[DFT (r2SCAN)] monoclinic Y₂Cu₂Si (No. 15): yttrium electric field gradient (V_zz) = 4.50 ×10²¹ V/m², Y-site field-gradient asymmetry parameter = 0.77, copper electric field gradient (V_zz) = 3.48 ×10²¹ V/m², Cu-site field-gradient asymmetry parameter = 0.06, magnitude of the Cu quadrupole coupling constant = 18.5 MHz, highest nuclear quadrupole resonance frequency of copper = 9.26 MHz
[DFT (r2SCAN)] monoclinic HfPdAu (No. 12): gold electric field gradient (V_zz) = -18.6 ×10²¹ V/m², Au-site field-gradient asymmetry parameter = 0.21
[DFT (r2SCAN)] Na3Ca3OsO8 (R-3m): osmium electric field gradient (V_zz) = -27.3 ×10²¹ V/m², Os-site field-gradient asymmetry parameter = 0.00, magnitude of the Os quadrupole coupling constant = 567 MHz, highest nuclear quadrupole resonance frequency of osmium = 284 MHz
[DFT (r2SCAN)] tetragonal Mn₇AuN₂ (No. 123): gold electric field gradient (V_zz) = -0.09 ×10²¹ V/m², Au-site field-gradient asymmetry parameter = 0.00, magnitude of the Au quadrupole coupling constant = 1.16 MHz, highest nuclear quadrupole resonance frequency of gold = 0.580 MHz
[DFT (r2SCAN)] cubic La₄Ir₆O₁₉ (No. 197): iridium electric field gradient (V_zz) = 27.0 ×10²¹ V/m², Ir-site field-gradient asymmetry parameter = 0.22
[DFT (r2SCAN)] tetragonal CaMg₃Au₄ (No. 123): gold electric field gradient (V_zz) = 4.87 ×10²¹ V/m², Au-site field-gradient asymmetry parameter = 0.21
[DFT (r2SCAN)] orthorhombic PtRhTe₂ (No. 38): platinum electric field gradient (V_zz) = -6.48 ×10²¹ V/m², Pt-site field-gradient asymmetry parameter = 0.63, rhodium electric field gradient (V_zz) = 0.81 ×10²¹ V/m², Rh-site field-gradient asymmetry parameter = 0.81
[r²SCAN+rVV10] KAuBr4 (P21/c): potassium electric field gradient (V_zz) = -0.66 ×10²¹ V/m², K-site field-gradient asymmetry parameter = 0.49, magnitude of the K quadrupole coupling constant = 0.964 MHz, highest nuclear quadrupole resonance frequency of potassium = 0.501 MHz